{"compound": "EtSH adsorbed on GaN(10-10), with one OH on each top Ga and one H on each top N", "system": "adsorbed without dissociation, 1.01/nm²", "method": "r²SCAN+rVV10", "q_ads (Bader, net) [e]": 0.01, "vacuum level shift upon adsorption [eV]": -0.22}
{"compound": "NH2NH adsorbed on Mo(321) with an I precoverage of 6.3 nm⁻²", "system": "cell cross-section 1.11 nm^2", "method": "rev-vdW-DF2", "total net Bader charge summed over the adsorbate atoms [e]": -0.49, "work function shift upon adsorption [eV]": -0.12, "highest unscaled harmonic adsorbate frequency ω_max [cm^-1]": 3289}